{"compound": "SiH2(NHtBu)2 adsorbed on bare α-Al2O3(0001)", "system": "intact molecule, surface coverage 0.73 nm^-2", "method": "r²SCAN+rVV10", "remark": "partly dissociated, with a bond stretched by over 18%; a bond of the surface opens", "shortest N(adsorbate)-Al(surface) bond length [angstrom]": 1.88, "shortest Si(adsorbate)-O(surface) bond length [angstrom]": 1.73, "largest Si-N bond length change upon adsorption [angstrom]": 0.314, "largest C-N bond length change upon adsorption [angstrom]": 0.038, "largest Si-H bond length change upon adsorption [angstrom]": -0.011}